Simulation summary

r²SCAN run on cubic Zn₄SeS₃ (space group P4̄3m) finished: magnetization M = 0.00 μ_B/atom
r²SCAN+rVV10 run on CsLiLa2Th5Sb8 (space group P3m1) finished: magnetization M = 0.00 μ_B/atom
BEEF-vdW run on cubic KPO₃ (space group P2₁3) finished: magnetization M = 0.00 μ_B/atom
r²SCAN run on monoclinic RbCa₂Th₂Ti₄VO₁₆ (space group P2₁/c) finished: magnetization M = 0.00 μ_B/atom